DFT results

PBEsol gives Zn₄TeSeS₂ [Cm, monoclinic] (superlattice period 1 + 1) a formation energy of -0.62 eV/atom. Experiment gives Cs2WBr6 (Fm-3m) a formation enthalpy of -1132 kJ/mol (single crystal, 298 K). r²SCAN gives cesium hexabromotungstate(IV) [#225] a formation energy of -1.35 eV/atom. r²SCAN predicts that NbWMo2C2Si2 [P3m1] (1 + 1 superlattice) has a formation energy of -0.12 eV/atom. PBE+D3(BJ) predicts that Hf2S2TeSe [P3m1] (4 + 4 superlattice) has a formation energy of -1.38 eV/atom. PBE predicts that PtPdGeSi [#7] (m/n superlattice, m = 2, n = 2) has a formation energy of -0.51 eV/atom. PBEsol gives Zn<sub>4</sub>MgHf [#216] (m/n superlattice, m = 1, n = 1) (remark: doubtful: it includes the strain energy of another functional's geometry) a formation energy of -0.08 eV/atom. r²SCAN predicts that Th2N2BrCl [P4mm] (1 + 1 superlattice) has a formation energy of -2.37 eV/atom. PBEsol gives WReP2 [Pmm2] a formation energy of -0.32 eV/atom.